When the initial uptake of bis(ethylcyclopentadienyl)ruthenium after the inhibitor bis(dimethylamino)dimethylsilane (100 Pa; a layer with a one-molecule gap in each cell wherever it stays, which leaves SiOCH with none) on bare Mo(110) versus methylated amorphous SiO2 (a model of SiOCH), with 2.8 Si-CH3 and 1.4 OH per nm² (partial pressure of the precursor: 10 Pa) is calculated with transition-state theory on rev-vdW-DF2//r2SCAN+rVV10 (no better than guessing on published processes) (remark: this method missed its lab check on sticking probabilities; first steps on ideal surfaces, not a film's selectivity; one patch of a glass that a learned potential made; the limits are for a further step that takes 1 s or no time; the slab may have a lower form; this approach missed its lab check on selectivity; uptake on Mo(110) may be too high; uptake on SiOCH may be too high), the log10 uptake-rate ratio, Mo(110) over SiOCH, at 150 °C (lower bound) is 19.1 and the upper estimate of log10 of the uptake rate on Mo(110) relative to SiOCH at 150 °C is 22.0.